Calculated properties

ZrGeO4 in Cmmm was studied in r2SCAN, where its mass per unit volume equals 5.657 g/cm³, its average nearest-neighbor distance equals 1.938 Å, its a-axis lattice constant equals 6.529 Å, its unit-cell parameter b equals 6.682 Å, its c-axis length equals 3.066 Å and its average Ge-site bond length (6 nearest neighbors) equals 1.934 Å. Within r2SCAN, BaCuAuF6 in C2 is found to have a mass per unit volume of 5.957 g/cm³, an average nearest-neighbor distance of 2.005 Å, a c-axis length of 7.469 Å and an average Cu-site bond length (4 nearest neighbors) of 1.870 Å. Within PBEsol, Sr3CaHg8 in Cm is found to have a mass per unit volume of 9.923 g/cm³, an average nearest-neighbor distance of 3.039 Å, an a-axis lattice constant of 9.971 Å, a unit-cell parameter b of 7.439 Å, a c-axis length of 9.947 Å and an interaxial angle β in the conventional cell of 120.1 °. Within r2SCAN, monoclinic Ag1 As1 Ba1 Se3 in #11 is found to have a mass per unit volume of 5.912 g/cm³, an average nearest-neighbor distance of 2.716 Å, an a-axis lattice constant of 7.906 Å, a unit-cell parameter b of 4.195 Å, a c-axis length of 9.996 Å and an interaxial angle β in the conventional cell of 109.3 °. Hg3Mg4Se7 in R3 was studied in HSE06, where its mass per unit volume equals 5.375 g/cm³, its average nearest-neighbor distance equals 2.596 Å, its a-axis lattice constant equals 11.31 Å, its c-axis length equals 10.47 Å and its average distance between Mg and its 4 nearest neighbours equals 2.579 Å. tetragonal Au1 Ca1 Mn1 Si2 in #119 was studied in r2SCAN, where its mass per unit volume equals 6.333 g/cm³, its average nearest-neighbor distance equals 2.589 Å, its a-axis lattice constant equals 4.195 Å, its c-axis length equals 10.38 Å and its average Au-site bond length (4 nearest neighbors) equals 2.534 Å. LaYAl2 in Amm2 was studied in r2SCAN, where its mass per unit volume equals 4.191 g/cm³, its average nearest-neighbor distance equals 2.937 Å, its a-axis lattice constant equals 4.269 Å, its unit-cell parameter b equals 4.548 Å and its c-axis length equals 11.50 Å. rhombohedral C1 Hf2 S1 in #160 was studied in r2SCAN, where its mass per unit volume equals 11.21 g/cm³, its average nearest-neighbor distance equals 2.372 Å, its a-axis lattice constant equals 3.360 Å, its c-axis length equals 18.22 Å and its minimum nearest-neighbour distance for Hf equals 2.248 Å. tetragonal Ni1 Ru1 Ta2 in #123 was studied in r2SCAN, where its mass per unit volume equals 14.55 g/cm³, its average nearest-neighbor distance equals 2.722 Å, its a-axis lattice constant equals 4.037 Å, its c-axis length equals 3.654 Å and its average Ta-site bond length (12 nearest neighbors) equals 2.766 Å. tetragonal Ca2 Cd1 N1 Sn1 in #123 was studied in r2SCAN, where its mass per unit volume equals 4.993 g/cm³, its average nearest-neighbor distance equals 2.561 Å, its a-axis lattice constant equals 4.840 Å, its c-axis length equals 4.618 Å and its average Cd-site bond length (2 nearest neighbors) equals 2.309 Å. Within r2SCAN, Mg2ScIn in P4/mmm is found to have a mass per unit volume of 3.937 g/cm³, an average nearest-neighbor distance of 3.086 Å, an a-axis lattice constant of 4.365 Å, a c-axis length of 4.613 Å and an average In-site bond length (12 nearest neighbors) of 3.146 Å. tetragonal Au1 Hf1 Zr4 in #123 was studied in r2SCAN, where its mass per unit volume equals 9.310 g/cm³, its average nearest-neighbor distance equals 3.078 Å, its a-axis lattice constant equals 3.223 Å, its c-axis length equals 12.71 Å and its average Au-site bond length (12 nearest neighbors) equals 3.063 Å.